B2Ir2Zn (I4/mmm, tetragonal)
functional: PBEsol + spin-orbit coupling
Tc (μ* = 0.10): 0.00 K
Tc (μ* = 0.16): 0.00 K

Ca2MgPt2 (Immm, orthorhombic)
functional: DFT-r2SCAN
mean force-constant self-term for Ca: 72 N/m
mean force-constant self-term for Mg: 92 N/m
mean force-constant self-term for Pt: 93 N/m

AgInGeTe4 (I-4), holes
functional: r²SCAN + spin-orbit coupling
remark: The undoped crystal's own electrons and holes change the coefficient by 10 μV/K or more up to 10¹⁸ per cm³ at 900 K, and the second set's often at heavier doping and lower temperature too. Those values hang on the gap, and on giving electrons and holes the same relaxation time. r2SCAN usually makes a gap too narrow. HSE06 gives these bands a gap of 1.10 eV
S (900 K, doping 1e+18 cm⁻³): 306 uV/K
S (900 K, doping 1e+19 cm⁻³): 422 uV/K
S (900 K, doping 1e+20 cm⁻³): 245 uV/K
S (900 K, doping 1e+21 cm⁻³): 103 uV/K

Bi2MnTe4 (R-3m, rhombohedral)
functional: r²SCAN+rVV10
⟨ωph⟩: 89 cm⁻¹
Debye temperature θD from the average phonon frequency: 171 K
maximum phonon gap width Δω_max: 0 cm⁻¹
phonon zero-point energy EZP: 16.6 meV per atom
specific heat cv at 298 K: 0.174 J/g·K

beta-CuPd, temp. 600 K
functional: DFT-r2SCAN
median mean free path of heat carriers: 2.8 nm
median vg of heat-carrying phonons: 2.8 km s⁻¹
median lifetime of heat-carrying phonons: 0.90 ps

Ba3S7V2 (P63, hexagonal)
functional: r²SCAN+rVV10 and PBEsol+U
largest longitudinal component of the piezoelectric stress tensor in any direction: 0.23 C m⁻²
largest longitudinal piezoelectric modulus d: 6.8 pC/N
largest shear component of the piezoelectric strain tensor: 9.8 pC/N
unsigned hydrostatic piezo coefficient dh: 2.9 pC/N
effective g33 along the optimum direction: 42.5 mV m/N
maximum k_t²: 0.5 %

Bi2Ca4O9 (P-3c1, trigonal), temp. 300 K
functional: DFT-r2SCAN
single-grain lattice thermal conductivity κl (a axis, 100 nm grain): 3.6 W/(m·K)
intragranular κ_lat along the b axis (grain size 100 nm): 3.6 W/(m·K)
single-grain lattice thermal conductivity κl (c axis, 100 nm grain): 2.8 W/(m·K)

S2Zr (P63mc, hexagonal)
functional: r²SCAN + spin-orbit coupling
remark: The undoped crystal's own electrons and holes change the coefficient by 10 μV/K or more up to 10¹⁸ per cm³ at 900 K, and the second set's often at heavier doping and lower temperature too. Those values hang on the gap, and on giving electrons and holes the same relaxation time. r2SCAN usually makes a gap too narrow. HSE06 gives these bands a gap of 1.77 eV
electrical conductivity per relaxation time σ/τ of the undoped material at 600 K: 9.4e-05 ×10¹⁸ per Ω m s
electrical conductivity per relaxation time σ/τ of the undoped material at 900 K: 0.010 ×10¹⁸ per Ω m s